compound, symmetry, case, functional, surface energy [J/m²]
LiSiB6, #64, (110) surface, r2SCAN, 2.5